DFT results

When C14H14Br2N2OZn (P-1) is calculated with rVV10, the cell volume per atom is 11.2 Å^3/atom.